We ran HSE06 (relaxed in HSE06) on interstitial oxygen in amorphous indium zinc oxide (In:Zn = 2:1) (at a site where it rests at charge 0 as a peroxide ion, with O bonded to In at 2.18 Å, In at 2.28 Å, In at 2.38 Å, In at 2.59 Å, and O bonded to In at 2.23 Å, In at 2.33 Å, In at 2.49 Å, Fermi level at the conduction band minimum, against ½O2) (remark: a learned potential made the glass; not checked against measurements, and a related check on crystals missed; one site in one model; a lower form of another sort isn't counted) and found that its E<sub>f</sub> (q = -1) is 0.77 eV.